{"compound": "Al(TeO3)(OH)", "space_group": "P21/m", "system": "(001) surface", "method": "r²SCAN+D4", "ionization potential [eV]": 5.7}
{"compound": "antiferroelectric orthorhombic PbHfO3", "system": "(001)-oriented surface", "method": "DFT (r2SCAN)", "ionization potential [eV]": 5.2}